First-principles data

orthorhombic In<sub>2</sub>TiZr<sub>3</sub>Hf<sub>2</sub> (space group Fmmm) | DFT (PBEsol) | electronic DOS in a window of about ±0.4 eV centered on the Fermi energy 0.962 states/eV per atom | HfTi<sub>2</sub>In–HfZr<sub>2</sub>In mixing energy (P4/mmm endmembers as reference) 12.99 meV per atom
triclinic Al<sub>3</sub>Ni<sub>2</sub>PtCo<sub>6</sub> (space group P-1), Ni-site Fe (Fe<sub>Ni</sub>), 1 in 4 | HSE06 hybrid DFT | electronic DOS in a window of about ±0.4 eV centered on the Fermi energy 0.279 states/eV per atom | spin polarization ratio near the Fermi energy -10.81 % | total magnetic moment per cell 26.15 μ_B | maximum atom-resolved spin moment 3.268 μ_B